DFT results

DFT (PBEsol) gives RbLaSnBr6 in P312, #149 (+2% (11-20) biaxial strain) a lowest optical phonon frequency at Γ (imaginary shown as negative) of 16.22 cm^-1, a ⟨ε_∞⟩ of 3.377 and a n_∞ (orientational average) of 1.838. DFT (PBEsol) gives yttrium disilicide in P6/mmm, #191 (under uniaxial strain of +1.6% in the [0001] direction, other dimensions fixed) a lowest optical phonon frequency at Γ (imaginary shown as negative) of 126.8 cm^-1.